Calculated properties

In experiments on Be2SiO4 (R-3), the density is 2.98 g/cm³ (phenakite, 298 K). According to DFT-r2SCAN, Be2SiO4 in R-3, rhombohedral has a ρ_calc of 2.97 g/cm3, an energy above the convex hull of competing phases of -15 meV per atom and an E_coh per atom of 6.39 eV atom⁻¹. According to DFT-r2SCAN, hafnium ruthenium boride (Hf2Ru6B) in Fm-3m, cubic has a ρ_calc of 12.64 g/cm3, an E_coh per atom of 6.71 eV atom⁻¹ and a N(EF) of 1.08 per eV per atom. According to r2SCAN+rVV10, lead thorium fluoride (PbThF6) in P31c, trigonal has a ρ_calc of 7.17 g/cm3 and an E_coh per atom of 5.57 eV atom⁻¹. According to DFT-r2SCAN, titanium beryllium phosphide (TiBe2P2) in P63/mmc, hexagonal has a ρ_calc of 3.27 g/cm3, an E_coh per atom of 4.39 eV atom⁻¹ and a N(EF) of 0.124 per eV per atom. At the DFT-r2SCAN level, Ag2VO2(AsO4) in P-1, triclinic shows a ρ_calc of 5.55 g/cm3, an energy above the convex hull of competing phases of 3 meV per atom and an E_coh per atom of 4.43 eV atom⁻¹. According to DFT-r2SCAN, K5Au4O8F in Pmmm, orthorhombic has a ρ_calc of 6.63 g/cm3, an energy above the convex hull of competing phases of 14 meV per atom and an E_coh per atom of 3.43 eV atom⁻¹. At the DFT-r2SCAN level, the La-Pt compound La2Pt in P21/c, monoclinic shows a ρ_calc of 8.34 g/cm3, an energy above the convex hull of competing phases of 22 meV per atom, an E_coh per atom of 5.41 eV atom⁻¹ and a N(EF) of 1.11 per eV per atom. At the DFT-PBE level, ordered Cs0.75Na0.25Sn in Cmcm, orthorhombic shows a ρ_calc of 3.88 g/cm3, an energy above the convex hull of competing phases of 55 meV per atom and an E_coh per atom of 2.25 eV atom⁻¹.